Simulation summary

TlBa₃IrO₆ (R3̄c, no. 167) by DFT (r2SCAN) -> zz component of the Tl electric-field-gradient tensor in its principal axis system -21.0 ×10²¹ V/m², η of the EFG at Tl 0.00, zz component of the Ba electric-field-gradient tensor in its principal axis system 10.1 ×10²¹ V/m², η of the EFG at Ba 0.73, magnitude of C_Q(Ba) 57.6 MHz, highest pure quadrupole resonance frequency of barium 31.3 MHz
ScTa₃C₄ (Cmmm, no. 65) by DFT (r2SCAN) -> zz component of the Sc electric-field-gradient tensor in its principal axis system 0.27 ×10²¹ V/m², η of the EFG at Sc 0.63, magnitude of C_Q(Sc) 1.41 MHz, highest pure quadrupole resonance frequency of scandium 0.290 MHz
H2SO4 (C2/c) by r2SCAN+rVV10 -> zz component of the H electric-field-gradient tensor in its principal axis system 2.95 ×10²¹ V/m², η of the EFG at H 0.15, magnitude of C_Q(H) 0.204 MHz, highest pure quadrupole resonance frequency of hydrogen 0.160 MHz, zz component of the S electric-field-gradient tensor in its principal axis system -5.40 ×10²¹ V/m², η of the EFG at S 0.63
KPu(SO₄)₂ (P1̄, no. 2) by r2SCAN+U -> zz component of the K electric-field-gradient tensor in its principal axis system 1.99 ×10²¹ V/m², η of the EFG at K 0.37, magnitude of C_Q(K) 2.90 MHz, highest pure quadrupole resonance frequency of potassium 1.48 MHz
C₁₀H₈Br₂CdCl₂N₂ (P2₁/c, no. 14) by r2SCAN+rVV10 -> zz component of the N electric-field-gradient tensor in its principal axis system -7.09 ×10²¹ V/m², η of the EFG at N 0.22, magnitude of C_Q(N) 3.51 MHz, highest pure quadrupole resonance frequency of nitrogen 2.82 MHz, zz component of the Cd electric-field-gradient tensor in its principal axis system -6.73 ×10²¹ V/m², η of the EFG at Cd 0.15
Ba₆Sb₂AsI₃ (C2/m, no. 12) by r2SCAN+rVV10 -> zz component of the Sb electric-field-gradient tensor in its principal axis system 4.74 ×10²¹ V/m², η of the EFG at Sb 0.00, magnitude of C_Q(Sb) 62.3 MHz, highest pure quadrupole resonance frequency of antimony 18.7 MHz, zz component of the As electric-field-gradient tensor in its principal axis system 3.04 ×10²¹ V/m², η of the EFG at As 0.00
RhPt₉Cu₂ (P4/mmm, no. 123) by DFT (r2SCAN) -> zz component of the Cu electric-field-gradient tensor in its principal axis system 0.35 ×10²¹ V/m², η of the EFG at Cu 0.00, magnitude of C_Q(Cu) 1.85 MHz, highest pure quadrupole resonance frequency of copper 0.926 MHz
YIr3Cu2 (P6/mmm) by DFT (r2SCAN) -> zz component of the Y electric-field-gradient tensor in its principal axis system 1.60 ×10²¹ V/m², η of the EFG at Y 0.00, zz component of the Cu electric-field-gradient tensor in its principal axis system -4.66 ×10²¹ V/m², η of the EFG at Cu 0.00, magnitude of C_Q(Cu) 24.8 MHz, highest pure quadrupole resonance frequency of copper 12.4 MHz
ZrTiRu (P4/nmm) by DFT (r2SCAN) -> zz component of the Zr electric-field-gradient tensor in its principal axis system 1.05 ×10²¹ V/m², η of the EFG at Zr 0.00, magnitude of C_Q(Zr) 4.45 MHz, highest pure quadrupole resonance frequency of zirconium 1.34 MHz, zz component of the Ti electric-field-gradient tensor in its principal axis system 0.65 ×10²¹ V/m², η of the EFG at Ti 0.00
Cs₃GaTe₃ (C2/m, no. 12) by r2SCAN+rVV10 -> zz component of the Ga electric-field-gradient tensor in its principal axis system 4.84 ×10²¹ V/m², η of the EFG at Ga 0.66, magnitude of C_Q(Ga) 20.0 MHz, highest pure quadrupole resonance frequency of gallium 10.7 MHz
Sn2O(CN2) (Pccn) by DFT (r2SCAN) -> zz component of the Sn electric-field-gradient tensor in its principal axis system -25.1 ×10²¹ V/m², η of the EFG at Sn 0.24, zz component of the C electric-field-gradient tensor in its principal axis system -3.74 ×10²¹ V/m², η of the EFG at C 0.25, zz component of the O electric-field-gradient tensor in its principal axis system 2.03 ×10²¹ V/m², η of the EFG at O 0.93
RbCoCl3 (P63/mmc) by r2SCAN+U+rVV10 -> zz component of the Rb electric-field-gradient tensor in its principal axis system 1.76 ×10²¹ V/m², η of the EFG at Rb 0.00, magnitude of C_Q(Rb) 5.70 MHz, highest pure quadrupole resonance frequency of rubidium 2.85 MHz, zz component of the Co electric-field-gradient tensor in its principal axis system 8.67 ×10²¹ V/m², η of the EFG at Co 0.00
CsKCd₂BiSb (P3m1, no. 156) by r2SCAN+rVV10 -> zz component of the Cs electric-field-gradient tensor in its principal axis system -4.73 ×10²¹ V/m², η of the EFG at Cs 0.00, magnitude of C_Q(Cs) 0.392 MHz, highest pure quadrupole resonance frequency of cesium 0.084 MHz, zz component of the K electric-field-gradient tensor in its principal axis system -0.10 ×10²¹ V/m², η of the EFG at K 0.00
Y₃Ir₂PdIn₃ (P6̄2m, no. 189) by DFT (r2SCAN) -> zz component of the In electric-field-gradient tensor in its principal axis system 3.02 ×10²¹ V/m², η of the EFG at In 0.09, magnitude of C_Q(In) 56.4 MHz, highest pure quadrupole resonance frequency of indium 9.40 MHz
NiZn3 (I4/mmm) by DFT (r2SCAN) -> zz component of the Ni electric-field-gradient tensor in its principal axis system -0.01 ×10²¹ V/m²
La5Rh2Ga (I4/mcm) by DFT (r2SCAN) -> zz component of the Rh electric-field-gradient tensor in its principal axis system -4.84 ×10²¹ V/m², η of the EFG at Rh 0.64, zz component of the Ga electric-field-gradient tensor in its principal axis system -1.99 ×10²¹ V/m², η of the EFG at Ga 0.00, magnitude of C_Q(Ga) 8.21 MHz, highest pure quadrupole resonance frequency of gallium 4.11 MHz